Simulation summary

When Te vacancy in Ba2Ge2Te5 in Pna21 (site 4a at 0.08 0.7 0.55) is calculated with DD-RSH-CAM (remark: further charges may be stable; From another starting structure this defect rearranged the whole cell, so a lower form exists, its energies are upper limits, and its levels may be wrong), the transition level above valence band (+2/0) is 0.56 eV and the transition level below conduction band (+2/0) is 0.93 eV.

When LaBiOSe2 in P4/nmm, No. 129 is calculated with r2SCAN+rVV10, the calculated least direct gap is 0.87 eV and the calculated band gap with spin-orbit coupling is 0.33 eV.

When the (10-11) surface plane of Ba6PdAg in P-31c, No. 163 (Ba-terminated, with Ba and Ag beneath and, on the other side, Ba-terminated, with Ba and Ba beneath) is calculated with r2SCAN, the mean surface energy is 0.40 J/m² and the mean tensile surface stress averaged over directions is 0.1 N/m.

We ran r2SCAN with HSE06 band edges on substitutional Li on the Sr site (Li_Sr) in Sr3CaHf4O12 in Pm, No. 6 (Wyck. 1a, frac. coords. 0.48 0 0.51, most defect-favoring growth limit) and found that its formation energy with Fermi level at valence band top (charge +1) is 1.70 eV, its formation energy with Fermi level at valence band top (charge 0) is 2.23 eV and its formation energy with Fermi level at valence band top (charge -1) is 3.09 eV.

When antisite Bi on the Ba sublattice (Bi_Ba) in Ba3Bi2(PO4)4 in C2/c, No. 15 (Wyckoff position 4e at (0, 0.05, 0.25)) is calculated with HSE06, the transition level above valence band (+1/-1) is 4.08 eV and the transition level below conduction band (+1/-1) is 1.45 eV.

When the Hf–S complex (Hf_Si–S_O) in α-quartz silica in P3_221, No. 154 is calculated with HSE06 (remark: Hf_Si–S_O(+3) may not be converged; the host may rearrange around Hf_Si–S_O(+2)), the transition level above valence band (+3/+2) is 0.82 eV and the transition level below conduction band (+3/+2) is 6.96 eV.

We ran r2SCAN on the (0 0 1) surface plane of AgPdGaO4 in Imma, No. 74 (terminated by a half-occupied layer of Ag, with 2 O beneath) and found that its mean surface energy is 1.11 J/m² and its mean tensile surface stress averaged over directions is 0.4 N/m.

When the (101) surface of LaRh2B2C in I4/mmm (ending in half a plane of La over Rh) is calculated with r2SCAN, the outer atoms move out from slab middle (La) is -0.26 Å.

When the In–O complex (In_Ga–O_As) in zinc-blende gallium arsenide is calculated with HSE06, the binding energy (positive if they attract) (In_Ga(0) + O_As(+1) → In_Ga–O_As(+1)) is 0.30 eV.

When the (1 1 0) surface plane of Bi2TeO6 in Cmce, No. 64 (terminated by a half-occupied layer of TeO2, with O beneath) is calculated with r2SCAN, the outer atoms move out from slab middle (O) is -0.02 Å and the outer atoms move out from slab middle (Te) is 0.16 Å.

We ran r2SCAN with HSE06 band edges on antisite As on the Ga sublattice (As_Ga) in ordered GaAs0.875P0.125 in F-43m, No. 216 (Wyckoff position 16e at (0.13, 0.13, 0.13)) (remark: further charges may be stable) and found that its zero phonon line (electron capture at charge +1) is 0.75 eV, its relaxation energy (electron capture at charge +1) is 0.17 eV, its mean phonon energy (electron capture at charge +1) is 23 meV, its lower bound on the Huang Rhys factor (electron capture at charge +1) is 7.2, its classical barrier to nonradiative capture (electron capture at charge +1) is 0.52 eV and its emission peak if radiative (electron capture at charge +1) is 0.59 eV.

We ran r2SCAN+rVV10 on a neutral Te monovacancy (V_Te) in In2Te in Cmcm, No. 63 (in the tellurium-rich limit) and found that its unrelaxed formation energy is 2.00 eV.

When substitutional Zr on the Lu site (Zr_Lu) in Lu3AlO6 in Cmc2_1, No. 36 (site at 0 0.1 0, multiplicity 4, Wyckoff letter a) is calculated with r2SCAN with HSE06 band edges (remark: further charges may be stable), the unpaired electrons (charge +1) is 0.00 and the unpaired electrons (charge 0) is 1.

We ran r2SCAN on the (010) surface of Cs2NaCo(CN)6 in P21/c (ending in N over N, C and C, from the bulk band edges) and found that its electron affinity is 3.02 eV.

When the (0 1 0) surface plane of RbAgUS3 in Cmcm, No. 63 (Rb-terminated, with 2 S beneath, from the bulk band edges) is calculated with r2SCAN+rVV10, the ionization energy is 2.51 eV.

We ran r2SCAN with HSE06 band edges on substitutional Sb on the Sn site (Sb_Sn) in BaSn(PO4)2 in C2/m, No. 12 and found that its zero phonon line (hole capture at charge -1) is 3.55 eV, its relaxation energy (hole capture at charge -1) is 1.52 eV, its mean phonon energy (hole capture at charge -1) is 73 meV, its lower bound on the Huang Rhys factor (hole capture at charge -1) is 20.7, its classical barrier to nonradiative capture (hole capture at charge -1) is 0.68 eV and its emission peak if radiative (hole capture at charge -1) is 2.03 eV.

We ran r2SCAN on the (1 0 0) surface plane of rutile vanadium dioxide in P4_2/mnm, No. 136 (O-terminated, with V beneath) and found that its outer atoms move out from slab middle (O) is 0.07 Å.

When a native Se interstitial (Se_i) in silicon diselenide in P2_1/c, No. 14 is calculated with HSE06, the transition level above valence band (+2/+1) is 0.00 eV, the transition level below conduction band (+2/+1) is 3.08 eV, the transition level above valence band (+1/0) is 0.22 eV, the transition level below conduction band (+1/0) is 2.86 eV, the transition level above valence band (0/-1) is 2.86 eV and the transition level below conduction band (0/-1) is 0.22 eV.

When the (1 1 1) surface plane of B2 ScPt in Pm-3m, No. 221 (Pt-terminated, with Sc beneath) is calculated with r2SCAN, the work function is 4.27 eV.

We ran r2SCAN on a neutral Ga vacancy in alpha-quartz-type GaAsO4 in P3121 (Ga-rich) and found that its unrelaxed formation energy is 11.21 eV and its change of net moment is 1 μB.

We ran r2SCAN with HSE06 band edges on an interstitial H atom (H_i) in Sr7Zr(BO3)6 in R-3, No. 148 (under the most favorable growth conditions for the defect) and found that its formation energy with Fermi level in mid gap is 1.35 eV.

When tin sesquisulfide in P2_1/m, No. 11 is calculated with r2SCAN+rVV10, the layer electron affinity is 4.61 eV, the layer thickness between outermost nuclei is 3.80 Å, the layer spacing in the crystal is 6.08 Å and the shortest contact between layers is 3.24 Å.

We ran r2SCAN on the (1 0 -1) surface plane of Sc6SiTe5 in C2/m, No. 12 (Sc-terminated, with Sc4SiTe5 beneath) and found that its tensile surface stress averaged over directions is 1.6 N/m.

When a random substitutional alloy of La0.25Mg0.75CoGe in P4/nmm, No. 129 is calculated with r2SCAN, the formation energy is -0.28 eV per atom.